Calculated properties

| Formula | Symmetry | System | experimental value | Functional | Remark | Result |
|---|---|---|---|---|---|---|
| (1 0 0)-oriented ordered W₀.₅Mo₀.₅Si₂ surface | C2/m, monoclinic | 3.9 Å film | - | PBEsol | - | vacuum work function 4.46 eV |
| SiO2 | I41/amd | Ag substituting for Si, 1 in 10 | - | PBEsol | doubtful | substitution energy 10.85 eV |
| (112̄0)-oriented wurtzite AlP surface | - | 5.8 Å film | - | WC | doubtful: it includes the strain energy of another functional's geometry | specific surface energy 0.97 J m⁻² |
| ordered Ga₀.₅Al₀.₅P | P4̄m2, tetragonal | neutral antisite Al on the Ga sublattice, 32-atom cell, from the pure elements | - | PBEsol | doubtful: it includes the strain energy of another functional's geometry | ΔE_f -0.39 eV |
| BN | Fmm2, orthorhombic | sheet, 3 layers | BN (cubic, F-43m): electron affinity -0.3 eV | PBE0@PBE | - | CBM depth below vacuum 1.01 eV |
| Al₃Rh | Pm3̄m, cubic | neutral antisite Al on the Rh sublattice, 32-atom cell, Rh-rich | - | PBE | doubtful: it includes the strain energy of another functional's geometry | ΔE_f 2.62 eV |
| In | I4/mmm | (110) surface, 19.5 Å film | bulk In (I4/mmm): band gap 0 eV (a metal, no gap) | LDA | - | calculated bandgap energy 0.00 eV |
| ordered Sn₁.₅Ge₀.₅SiN₄ | Pm, monoclinic | C-for-N substitution (site 2 of 8), 12.5% C | - | PBEsol | - | cell length a 8.445 Å; cell length b 3.149 Å; unit cell dimension c 8.462 Å; average nearest-neighbor distance at the 3-coordinate dopant site 2.046 Å; volumetric strain based on volume per atom 1.568 % |
| HfTi2NbN4 | Pmm2 | neutral Ti vacancy (site 2 of 2), 32-atom cell | - | PBE | - | mean outward displacement of first-shell atoms from the defect site 0.048 Å; maximum host-atom displacement Δr_max 0.127 Å |
| BiNbS2Se2 | Pm | - | - | HSE06 | - | calculated bandgap energy 0.53 eV |
| AsGeSe | - | Ga-for-Ge substitution (site 2 of 2) in a sheet, 1 in 8 | - | HSE03 | - | calculated largest gap near E_F 2.266 eV; calculated HOMO-LUMO energy gap ΔE_HL 0.166 eV; maximum local spin moment 0.151 μB |
| (0 0 1)-oriented rock-salt NTi surface | - | 6.4 Å film | - | revPBE | - | electronic density of states near the Fermi level (within about 0.2 eV) 0.400 states/eV per atom |
| ordered NaTa₀.₅Nb₀.₅O₃ | R3, rhombohedral | N-for-O substitution (site 1 of 2), 1 in 18 | - | HSE06 | doubtful: the step to a band edge, which was taken from another method's bands, may not hold here | calculated HOMO-LUMO energy gap ΔE_HL 0.000 eV |
| Fe₂Ni₃ | - | (001) film, about 13 Å thick ({110} on the underlying cubic axes) | - | PBE | - | electronic density of states near the Fermi level (within about 0.2 eV) 0.981 states/eV per atom; near-E_F spin polarization -69.23 %; maximum local spin moment 2.725 μB |
| (1 0 0)-oriented ordered In₀.₅Ga₀.₅P₀.₅As₀.₅ surface | Pmn2₁, orthorhombic | 4.1 Å film | - | LDA | - | calculated bandgap energy 1.66 eV |
| BiSbSe2Te | R3m | - | - | PBE+D3(BJ) | - | elastic constant C13 26.33 GPa; elastic constant C33 47.83 GPa; elastic constant C44 33.17 GPa |